{"compound": "VCeNa2O4", "space_group": "P2/m", "method": "r²SCAN+U", "CBM effective mass [m₀]": 20.00}
{"compound": "WCrZn2O6", "space_group": "P21/c", "method": "r²SCAN+U", "CBM effective mass [m₀]": 1.00}
{"compound": "PmNd2Li3Se6", "space_group": "C2/m", "method": "DFT-r2SCAN", "CBM effective mass [m₀]": 0.44}
{"compound": "Rb2LiCl3", "space_group": "Cmcm", "method": "r²SCAN+rVV10", "CBM effective mass [m₀]": 0.44}
{"compound": "C5H9Cl2N3", "space_group": "P21/c", "method": "r²SCAN+rVV10", "CBM effective mass [m₀]": 6.50}
{"compound": "TiUI6", "space_group": "C2/m", "method": "r²SCAN+U+rVV10", "CBM effective mass [m₀]": 2.30}
{"compound": "α-Fe2O3", "space_group": "R-3c", "method": "r²SCAN+U", "CBM effective mass [m₀]": 7.70}
{"compound": "PON", "space_group": "Cc", "method": "DFT-r2SCAN", "CBM effective mass [m₀]": 0.92}
{"compound": "NbP3O9", "space_group": "Cc", "method": "DFT-r2SCAN", "CBM effective mass [m₀]": 13.00}
{"compound": "Al2MnI6Cl2", "space_group": "C2/m", "method": "r²SCAN+U+rVV10", "CBM effective mass [m₀]": 12.00}
{"compound": "CrAsSe", "space_group": "Pca21", "method": "DFT-r2SCAN", "CBM effective mass [m₀]": 0.73}
{"compound": "Mo2ScO7F", "space_group": "P2/c", "method": "DFT-r2SCAN", "CBM effective mass [m₀]": 1.50}